Calculated properties

compound & symmetry & system & method & remark & highest phonon wavenumber at q = 0 (without LO–TO splitting) [cm-1] & lab value \\
\hline
CsCl-type BiTh & - & - & PBEsol+SOC & without LO-TO splitting & 104 & - \\
Si$_{2}$GeSn & P$\bar{4}$m2 & biaxial ε$_{∥}$ = +2%, (001) plane & PBEsol & without LO-TO splitting & 360 & - \\
CGeSi$_{4}$ & P3m1 & - & PET-MAD-S 1.6 (machine-learned potential) & without LO-TO splitting & 676 & - \\
AgZr$_{2}$ & I4/mmm & - & PET-MAD-S 1.6 (machine-learned potential) & without LO-TO splitting & 204 & - \\
rhombohedral Bi & R-3m & - & PET-OMAD-S (machine-learned potential) & without LO-TO splitting & 91 & highest zone-centre phonon 90 cm⁻¹ (rhombohedral, single crystal, 300 K, Raman scattering) \\
titanium orthosilicate & P2 & - & MACE-MPA-0 (machine-learned potential) & without LO-TO splitting & 1045 & - \\
Al$_{6}$P$_{5}$As & P$\bar{4}$m2 & under 3 GPa pressure & PBEsol & without LO-TO splitting & 488 & - \\
Ge$_{3}$Si$_{5}$ & Pmm2 & biaxial ε$_{∥}$ = +2%, (001) plane & Tersoff (force field) & without LO-TO splitting & 504 & - \\